formula  system  method  remark  log10 of the uptake rate on W(110) over that on SiO2 (150 °C)  log10 of the uptake rate on W(110) over that on SiO2 (250 °C)  log10 of the uptake rate on W(110) over that on SiO2 (350 °C)
bare W(110) as against amorphous SiO2 with 4.1 × 10¹⁴ OH/cm²  initial uptake of (cyclopentadienyl)tris(dimethylamido)hafnium after the inhibitor iodoethane (100 Pa; a layer with a one-molecule gap in each cell wherever it stays), precursor at 10 Pa  transition-state theory on r2SCAN+rVV10 (no better than guessing on published processes)  this method missed its lab check on sticking probabilities; first steps on ideal surfaces, not a film's selectivity; one patch of a glass that a learned potential made; the slab has a lower form; this approach missed its lab check on selectivity; uptake on W(110) is rough  -1.6  -3.4  -4.6